Calculated properties

r²SCAN's bands fitted to HSE06's (with spin-orbit coupling) run on AgZn2InSe4 (I-42m), temperature: 900, bands: hse06, carriers: electrons, doping: 19 finished: E_g used (HSE06+SOC) = 1.40 eV
r²SCAN's bands fitted to HSE06's (with spin-orbit coupling) run on ZrSnTe4 (#36) finished: E_g used (HSE06+SOC) = 0.62 eV
r²SCAN's bands fitted to HSE06's (with spin-orbit coupling) run on Cu2MgIn2S5 (#8) finished: E_g used (HSE06+SOC) = 1.26 eV
r²SCAN's bands fitted to HSE06's (with spin-orbit coupling) run on MgZn4Te5 (#82), temperature: 900, bands: hse06, carriers: electrons, doping: 19 finished: E_g used (HSE06+SOC) = 2.19 eV
r²SCAN's bands fitted to HSE06's (with spin-orbit coupling) run on CaCd2Se3 (#44) finished: E_g used (HSE06+SOC) = 2.28 eV
r²SCAN's bands fitted to HSE06's (with spin-orbit coupling) run on tin selenohypodiphosphate (#14), temperature: 600, bands: hse06, carriers: electrons, doping: 19 finished: E_g used (HSE06+SOC) = 1.67 eV
r²SCAN's bands fitted to HSE06's (with spin-orbit coupling) run on tetradymite-type Bi2Te2Se (R-3m), temperature: 600, bands: hse06, carriers: electrons, doping: 19 finished: E_g used (HSE06+SOC) = 0.31 eV
r²SCAN's bands fitted to HSE06's (with spin-orbit coupling) run on Cu2InAlS4 (#82) finished: E_g used (HSE06+SOC) = 2.06 eV
r²SCAN's bands fitted to HSE06's (with spin-orbit coupling) run on Ag2GaAlO4 (#164), temperature: 300, bands: hse06, carriers: holes, doping: 19 finished: E_g used (HSE06+SOC) = 2.41 eV
r²SCAN's bands fitted to HSE06's (with spin-orbit coupling) run on AgCdAlTe3 (#122), temperature: 600, bands: hse06, carriers: electrons, doping: 19 finished: E_g used (HSE06+SOC) = 1.57 eV
r²SCAN's bands fitted to HSE06's (with spin-orbit coupling) run on Cd5Te4S (#160) finished: E_g used (HSE06+SOC) = 0.90 eV
r²SCAN's bands fitted to HSE06's (with spin-orbit coupling) run on La3AgSnSe7 (P63) finished: E_g used (HSE06+SOC) = 2.11 eV